Calculations on a neutral Cr-on-Zr antisite in HfZrCrN3 (P3m1) (24-atom cell, from the pure elements) with GGA-PBE yield a defect formation energy of 2.82 eV.
With GGA-PBE, we obtain for a neutral C vacancy defect (Vac_C) (next to 3 Si and 1 Ta) in TaSiC2 (R3m) (28-atom supercell, referenced to the pure elements) a defect formation energy of 1.50 eV.
With PBE+D3(BJ), we obtain for a neutral interstitial O atom (O_i) in CsKAg4Cl4IBr (Pm) (24-atom supercell, referenced to the pure elements) (remark: doubtful: it includes the strain energy of another functional's geometry) a defect formation energy of 0.66 eV.
Calculations on a neutral Mo vacancy defect (Vac_Mo) (site 1 of 2) in WMo3N4 (P-3m1) (32-atom supercell, referenced to the pure elements) with PET-OMAD-S (machine-learned potential) yield a defect formation energy of 0.33 eV.
Calculations on neutral antisite P on the Ga sublattice (P_Ga) in Ga2AlPAs2 (I-4m2) (30-atom supercell, referenced to the pure elements) with r²SCAN (remark: doubtful: it includes the strain energy of another functional's geometry) yield a defect formation energy of 2.95 eV.
Calculations on a neutral N vacancy (site 3 of 4) in TiNb7N8 (Pmm2) (32-atom cell, from the pure elements) with PET-MAD-S 1.6 (machine-learned potential) yield a defect formation energy of 2.21 eV.
With PET-OMat-S (machine-learned potential), we obtain for neutral antisite Ge on the Si sublattice (Ge_Si) (site 2 of 4) in GeSi2N4 (Pm) (28-atom supercell, referenced to the pure elements) a defect formation energy of 2.33 eV.
Calculations on the neutral Ti self-interstitial (Ti_i) in beta-titanous chloride (24-atom supercell, Ti-rich conditions) with PBE+D3(BJ) yield a defect formation energy of 0.32 eV.
Calculations on a neutral Cd vacancy (next to 1 S and 3 Se) in Cd2Zn2S3Se (P3m1) (32-atom cell, from the pure elements) with PET-OMAD-S (machine-learned potential) yield a defect formation energy of 2.63 eV.
Calculations on a neutral C vacancy defect (Vac_C) in alpha-ditantalum carbide (P-3m1) (27-atom supercell, C-rich conditions) with GGA-PBEsol (remark: doubtful) yield a defect formation energy of 3.11 eV.
Calculations on a neutral O vacancy defect (Vac_O) (3-fold site) in K3NbO8 (I-42m) (24-atom supercell, referenced to the pure elements) with GGA-PBEsol yield a defect formation energy of 0.00 eV.
Calculations on a neutral Ge vacancy defect (Vac_Ge) in GeSiO4 (Cmmm) (24-atom supercell, referenced to the pure elements) with GGA-PBE (remark: doubtful) yield a defect formation energy of 10.33 eV.
Calculations on a neutral Cu interstitial in Si4C3Ge (Amm2) (32-atom cell, from the pure elements) with PET-OMAD-S (machine-learned potential) yield a defect formation energy of 2.55 eV.
With GGA-PBEsol, we obtain for a neutral Sb vacancy defect (Vac_Sb) (site 2 of 2) in In3Sb2As (P2_1) (24-atom supercell, referenced to the pure elements) (remark: doubtful: it includes the strain energy of another functional's geometry) a defect formation energy of 2.27 eV.
With GGA-PBEsol, we obtain for the neutral Ga self-interstitial (Ga_i) in LuGa3 (Pm-3m) (32-atom supercell, Lu-rich conditions) a defect formation energy of 1.76 eV.
Calculations on a neutral Ge-on-Si antisite (site 3 of 5) in GeSi2 (Cm) (36-atom cell, Ge-rich) with MACE-MPA-0 (machine-learned potential) yield a defect formation energy of 0.06 eV.
With MACE-MPA-0 (machine-learned potential), we obtain for a neutral Te vacancy defect (Vac_Te) in α-germanium(II) telluride (32-atom supercell, Ge-rich conditions) a defect formation energy of 1.73 eV.
With optB88-vdW, we obtain for a neutral O vacancy defect (Vac_O) (site 2 of 2) in lead metastannate (Cmcm) (30-atom supercell, referenced to the pure elements) (remark: doubtful: it includes the strain energy of another functional's geometry) a defect formation energy of 4.09 eV.
With LDA, we obtain for neutral antisite S on the Te sublattice (S_Te) in In4TeSe2S (P3m1) (32-atom supercell, referenced to the pure elements) a defect formation energy of -0.82 eV.
Calculations on a neutral S vacancy defect (Vac_S) (site 2 of 3) in Zr2S3Se (P3m1) (24-atom supercell, referenced to the pure elements) with PBE+D3(BJ) yield a defect formation energy of 2.56 eV.
Calculations on neutral antisite Ge on the Si sublattice (Ge_Si) in SiGe (P6_3/mmc) (32-atom supercell, Ge-rich conditions) with MACE-MPA-0 (machine-learned potential) yield a defect formation energy of 0.01 eV.
Calculations on a neutral interstitial B atom (B_i) in TaNb3C4 (P-6m2) (32-atom supercell, referenced to the pure elements) with RPBE (remark: doubtful: it includes the strain energy of another functional's geometry) yield a defect formation energy of 2.38 eV.
With optB88-vdW, we obtain for neutral antisite Al on the As sublattice (Al_As) (next to 4 In) in In2GaAl2As5 (Cm) (30-atom supercell, referenced to the pure elements) (remark: doubtful: it includes the strain energy of another functional's geometry) a defect formation energy of 1.93 eV.
Calculations on a neutral As vacancy in CaBe2As2 (P-3m1) (45-atom cell, from the pure elements) with r²SCAN yield a defect formation energy of 4.18 eV.